Computed values

[LAK + Boltzmann transport with a constant relaxation time] Zr5AgSb3 (P63/mcm), r2SCAN structure (remark: the same calculation in r2SCAN missed its lab check on Hall coefficients for a constant mean free path; so anisotropic that a polycrystal's value can lie far from the mean): ordinary Hall coefficient R_0 at 295 K in a weak field parallel to a (negative for electron-like carriers) = -1.04 ×10⁻¹⁰ m³/C, normal Hall coefficient at 295 K in a weak magnetic field parallel to c (negative for n-type conduction) = -29.1 ×10⁻¹⁰ m³/C, direction-averaged initial slope dρ_H/dB of the ordinary Hall resistivity at 295 K (negative if electron-like) = -10.4 ×10⁻¹⁰ m³/C
[r2SCAN+SOC + Boltzmann transport with a constant relaxation time] Ni3CdN (Pm-3m), r2SCAN structure (remark: the same calculation in r2SCAN missed its lab check on Hall coefficients for a constant mean free path; the mean Hall coefficient's sign depends on the scattering that is assumed): ordinary Hall coefficient R_0 in the weak-field limit at 295 K (negative for electron-like carriers) = -0.728 ×10⁻¹⁰ m³/C
[r2SCAN+SOC + Boltzmann transport with a constant mean free path] yttrium nickel boride YNi12B6 (#166), r2SCAN lattice parameters and atomic positions (remark: the same calculation in r2SCAN missed its lab check): ordinary Hall coefficient R_0 at 295 K in a weak field parallel to a (negative for electron-like carriers) = -0.977 ×10⁻¹⁰ m³/C, normal Hall coefficient at 295 K in a weak magnetic field parallel to c (negative for n-type conduction) = 1.02 ×10⁻¹⁰ m³/C, direction-averaged initial slope dρ_H/dB of the ordinary Hall resistivity at 295 K (negative if electron-like) = -0.311 ×10⁻¹⁰ m³/C
[r2SCAN+SOC + Boltzmann transport with a constant relaxation time] MgCu4In (F-43m), r2SCAN structure (remark: the same calculation in r2SCAN missed its lab check on Hall coefficients for a constant mean free path; the mean Hall coefficient's sign depends on the scattering that is assumed): ordinary Hall coefficient R_0 in the weak-field limit at 295 K (negative for electron-like carriers) = -0.270 ×10⁻¹⁰ m³/C
[r2SCAN + Boltzmann transport with a constant relaxation time] intermetallic YCd3 (#225), r2SCAN lattice parameters and atomic positions (remark: this method missed its lab check on Hall coefficients for a constant mean free path): ordinary Hall coefficient R_0 in the weak-field limit at 295 K (negative for electron-like carriers) = -4.06 ×10⁻¹⁰ m³/C
[r2SCAN + Boltzmann transport with a constant relaxation time] Nb3B4 (Immm), r2SCAN structure, axes a < b < c (remark: this method missed its lab check on Hall coefficients for a constant mean free path): ordinary Hall coefficient R_0 at 295 K in a weak field parallel to a (negative for electron-like carriers) = -3.23 ×10⁻¹⁰ m³/C, normal Hall coefficient at 295 K (low field along b, negative for n-type conduction) = -0.276 ×10⁻¹⁰ m³/C, normal Hall coefficient at 295 K in a weak magnetic field parallel to c (negative for n-type conduction) = -1.30 ×10⁻¹⁰ m³/C, direction-averaged initial slope dρ_H/dB of the ordinary Hall resistivity at 295 K (negative if electron-like) = -1.60 ×10⁻¹⁰ m³/C
[r2SCAN+SOC + Boltzmann transport with a constant mean free path] Ca2Au2Pb (P4/mbm), r2SCAN structure (remark: the same calculation in r2SCAN missed its lab check; the mean Hall coefficient's sign depends on the scattering that is assumed): ordinary Hall coefficient R_0 at 295 K in a weak field parallel to a (negative for electron-like carriers) = 0.363 ×10⁻¹⁰ m³/C, normal Hall coefficient at 295 K in a weak magnetic field parallel to c (negative for n-type conduction) = -0.335 ×10⁻¹⁰ m³/C, direction-averaged initial slope dρ_H/dB of the ordinary Hall resistivity at 295 K (negative if electron-like) = 0.130 ×10⁻¹⁰ m³/C
[HSE06 + Boltzmann transport with a constant mean free path] Al5Mo (R-3c), r2SCAN structure (remark: the same calculation in r2SCAN missed its lab check): ordinary Hall coefficient R_0 at 295 K in a weak field parallel to a (negative for electron-like carriers) = -4.25 ×10⁻¹⁰ m³/C, normal Hall coefficient at 295 K in a weak magnetic field parallel to c (negative for n-type conduction) = -3.97 ×10⁻¹⁰ m³/C, direction-averaged initial slope dρ_H/dB of the ordinary Hall resistivity at 295 K (negative if electron-like) = -4.16 ×10⁻¹⁰ m³/C
[r2SCAN+SOC + Boltzmann transport with a constant mean free path] rhodium silicide Rh5Si3 (#55), r²SCAN geometry, c < a < b setting (remark: the same calculation in r2SCAN missed its lab check): ordinary Hall coefficient R_0 at 295 K in a weak field parallel to a (negative for electron-like carriers) = 4.77 ×10⁻¹⁰ m³/C, normal Hall coefficient at 295 K (low field along b, negative for n-type conduction) = 2.70 ×10⁻¹⁰ m³/C, normal Hall coefficient at 295 K in a weak magnetic field parallel to c (negative for n-type conduction) = -0.423 ×10⁻¹⁰ m³/C, direction-averaged initial slope dρ_H/dB of the ordinary Hall resistivity at 295 K (negative if electron-like) = 2.35 ×10⁻¹⁰ m³/C
[LAK + Boltzmann transport with a constant mean free path] lanthanum copper silicide LaCu2Si2 (#139), r2SCAN lattice parameters and atomic positions (remark: the same calculation in r2SCAN missed its lab check): ordinary Hall coefficient R_0 at 295 K in a weak field parallel to a (negative for electron-like carriers) = 4.09 ×10⁻¹⁰ m³/C, normal Hall coefficient at 295 K in a weak magnetic field parallel to c (negative for n-type conduction) = 1.87 ×10⁻¹⁰ m³/C, direction-averaged initial slope dρ_H/dB of the ordinary Hall resistivity at 295 K (negative if electron-like) = 3.35 ×10⁻¹⁰ m³/C
[PBEsol + Boltzmann transport with a constant relaxation time] intermetallic BaZn2 (#15), DFT structure at the r2SCAN level, a axis longest and c shortest (remark: the same calculation in r2SCAN missed its lab check on Hall coefficients for a constant mean free path; in the main functional it relaxed into a higher symmetry; the mean Hall coefficient's sign depends on the scattering that is assumed): direction-averaged initial slope dρ_H/dB of the ordinary Hall resistivity at 295 K (negative if electron-like) = 1.86 ×10⁻¹⁰ m³/C
[LAK + Boltzmann transport with a constant relaxation time] intermetallic LuZnSn2 (#129), r2SCAN lattice parameters and atomic positions (remark: the same calculation in r2SCAN missed its lab check on Hall coefficients for a constant mean free path): ordinary Hall coefficient R_0 at 295 K in a weak field parallel to a (negative for electron-like carriers) = 0.902 ×10⁻¹⁰ m³/C, normal Hall coefficient at 295 K in a weak magnetic field parallel to c (negative for n-type conduction) = 0.979 ×10⁻¹⁰ m³/C, direction-averaged initial slope dρ_H/dB of the ordinary Hall resistivity at 295 K (negative if electron-like) = 0.928 ×10⁻¹⁰ m³/C